amorphous InGaZnO4, O atom (bonded to 2 In and 1 Ga; to 2 In and 2 Ga without the defect; 3.17 Å from the defect) at an O vacancy (charge +2; the missing O was bonded to 1 In, 1 Ga and 1 Zn; nearest metals In at 2.1 Å, Zn at 2.2 Å, Ga at 2.4 Å, Zn at 2.9 Å and Zn at 3.0 Å) / LAK on r²SCAN geometries (remark: such values missed their lab check; a learned potential made the glass) / C_Q(¹⁷O) -2.74 MHz